Q: What does HSE06-D3(BJ)//r2SCAN+rVV10 give for the ligand transfer F* + SiCl4 → Cl* + SiFCl3, which hands Cl to a top Hf atom (originally bonded to 6 F) on HfF₄ surface with (100) orientation (surface area of 1.52 nm² per cell) (remark: r2SCAN+rVV10 missed its lab check on barriers)?
A: The intrinsic activation energy (relative to the adsorbed reactant) is 0.83 eV, the transition state energy with respect to the separated reactants is 0.27 eV, the ETS − E_products(ads) is 0.91 eV and the overall activation energy with desorption included, taken as the largest climb from any state to a later one is 0.83 eV.

Q: What does ωB97M-V//PBE0-D3(BJ) give for the gas-phase reaction BH2F → BH2 + F (remark: not checked against measurements)?
A: The bond dissociation enthalpy, ΔH_298 is 711.2 kJ/mol, the ΔrG (298 K, 1 bar) is 672 kJ/mol, the ΔrG (500 K, 1 bar) is 645 kJ/mol and the ΔrG (700 K, 1 bar) is 617 kJ/mol.

Task: estimate the HSE06-D3(BJ)//r2SCAN+rVV10 result for the reaction O-[C3H9Si]* + HfCpCl3 → O-Hf(C5H5)Cl2* + [C3H9Si]Cl (HfCpCl3 = trichloro(cyclopentadienyl)hafnium) at a full inhibitor layer of (dimethylamino)trimethylsilane (bound by SiMe3(NMe2) + H* → SiC3H9* + C2H7N; 2.5 per nm²) on a-HfO₂ (6.7 OH/nm²) (A = 1.19 nm² per cell) (remark: not checked against measurements; from a constrained structure, not a true saddle; one patch of a glass that a learned potential made; the products lie above the transition state).
Answer: ETS relative to the separated reactants -0.25 eV

Task: estimate the ωB97M-V//ωB97X-D3(BJ) result for the dissociation of Rh(SiH₃)(CO)₄⁺ into Rh(SiH₃)(CO)₃ and CO⁺ in the gas phase (remark: not checked against measurements).
Answer: dissociation energy (T = 0 K) 7.05 eV

Task: estimate the r²SCAN result for an O atom (bonded to 4 Zn; 3.34 Å from the defect) at an O vacancy (charge 0; the missing O was bonded to 1 In and 3 Zn; nearest metals In at 1.5 Å, Zn at 1.7 Å, Zn at 2.4 Å, Zn at 2.4 Å and In at 3.4 Å) in amorphous indium zinc oxide with an atomic In:Zn ratio of 1:1 (remark: such values missed their lab check; a learned potential made the glass).
Answer: ¹⁷O NMR quadrupolar coupling parameter C_Q 2.63 MHz and asymmetry ηQ of the quadrupole coupling tensor 0.07

Task: estimate the r2SCAN+rVV10 result for the reaction Si-O + HCl → Si-Cl + H-O of one molecule with one Si-O bond in SiO₂ in the amorphous state (at the saddle point for breaking a typical 1.62 Å bond between the Si under attack (4 O neighbors) and the leaving O (2 Si neighbors, bond angle 140°)) (remark: a learned potential made the glass; the attacked bond doesn't fully break).
Answer: attacked-Si Bader charge 3.19 e, atoms-in-molecules (AIM) net charge of the leaving oxygen -1.50 e, Bader charge of the chlorine from the molecule -0.75 e and Bader effective charge of the H atom that undergoes transfer 0.66 e

Q: What does r2SCAN + T-matrix and Boltzmann transport give for iron on the silicon site in 4H-silicon carbide (4H, Si h-site, charge state 0, defect density 1e20 cm-3, isotropic average) (remark: this method missed its lab check)?
A: The κL (300 K, defect mass perturbation only) is 283 W m⁻¹ K⁻¹ and the lattice thermal conductivity κL at room temperature including only the force-constant perturbation of the defect is 358 W m⁻¹ K⁻¹.

Task: estimate the r2SCAN+rVV10 result for Hf₀.₅Zr₀.₅O₂, tetragonal, S.G. P42/nmc, cation sites 12.5% Y and 12.5% Nb (no applied stress, one SQS realization with cell contents Hf₁₂Zr₁₂Y₄Nb₄O₆₄).
Answer: mass per unit volume 7.667 g/cm³ and effective polar phonon wavenumber 235 cm^-1

Task: estimate the HISS result for antisite arsenic on the gallium sublattice in ZB gallium arsenide (N↑ − N↓ equivalent to 1 μB at q = +1 and 0 μB at q = 0) (remark: this level is far from its measurements; such values missed their lab check).
Answer: vertical PL energy, conduction band electron captured by the defect at q = +1 0.53 eV, vertical excitation energy from the defect level to the CBM, initial charge state 0 0.79 eV, vertical emission energy for radiative hole capture at charge state 0 0.92 eV and vertical photoionization energy for hole emission from charge state +1 1.18 eV

Q: What does PBE0-D3(BJ)/SMD//B3LYP-D4 give for the aqueous cleavage of the Ge-N bond of Ge(OH)3-NHGeH3 (a cluster model of germanium oxynitride) by F⁻ (3 additional explicit H₂O, etchant at 1 mol L⁻¹, associative reaction path) (remark: this method missed its lab check)?
A: The maximum Gibbs energy rise from the reactants or any minimum to a later transition state at 25 °C is 44.8 kJ/mol and the base-10 logarithm of the per-bond Eyring rate in s⁻¹ at 25 °C and an etchant concentration of 1 mol L⁻¹ is 4.9.

Q: What does LAK + defect scattering theory give for titanium on the aluminum site in tetragonal zirconium trialuminide (Al₃Zr) [No. 139] (Al 4e site, D0_23 structure) (remark: not checked against measurements)?
A: The Tr(Δρ0)/(3c) (c → 0) is 23.2 μΩ cm per at.%.

Q: What does HISS give for a silver interstitial in beta-silicon nitride [No. 176] (N↑ − N↓ equivalent to 1 μB at q = -2 and 0 μB at q = -3) (remark: one charge is never the lowest (negative U); such values missed their lab check)?
A: The energy released on relaxing charge state -2 from the equilibrium geometry of charge state -3 to its own is 0.82 eV, the SHR in charge state -2, from the geometry of charge state -3 is 12, the energy of the effective phonon mode at charge -2, 1D configuration coordinate for the -2/-3 transition is 56 meV, the energy released on relaxing charge state -3 from the equilibrium geometry of charge state -2 to its own is 0.82 eV, the SHR in charge state -3, from the geometry of charge state -2 is 12 and the energy of the effective phonon mode at charge -3, 1D configuration coordinate for the -2/-3 transition is 59 meV.